Simulation summary

Task: estimate the MACE-MPA-0 (machine-learned potential) result for barium yttrium oxide (Ba2Y2O5) (#12).
Answer: heat of formation -3.18 eV atom⁻¹

Q: What does r2SCAN give for PtAg5 (P4/mmm)?
A: The heat of formation is -0.01 eV atom⁻¹.

Q: What does PET-MAD-S 1.6 (machine-learned potential) give for the Ta-Pt compound Ta8Pt (#69)?
A: The heat of formation is -0.14 eV atom⁻¹.

Q: What does PET-MAD-S 1.6 (machine-learned potential) give for Mg3S2Te (Cm)?
A: The heat of formation is -1.43 eV atom⁻¹.